Calculated properties

crystal & system & method & result \\
\hline
homogeneous gas reaction Si(CH3)4 + F → Si(CH2)(CH3)3 + HF (abstraction by F) & - & ωB97X-D3(BJ) & F-H distance (new bond in the second product) 0.93 Å; F-H Mayer bond order (new bond in the second product) 0.97; Hirshfeld charge on the F in the second product -0.22 e \\
gas-phase adduct of RhCl3 with HF preceding oxidative addition to form RhHCl3F & singlet & ωB97X-D3(BJ) & F-H distance (bond that the reaction breaks) 0.95 Å; F-H Mayer bond order (bond that the reaction breaks) 0.88; Rh-F distance (bond that the reaction forms) 2.27 Å; Rh-F Mayer bond order (bond that the reaction forms) 0.22; Rh-H distance (bond that the reaction forms) 2.52 Å; Rh-H Mayer bond order (bond that the reaction forms) 0.00 \\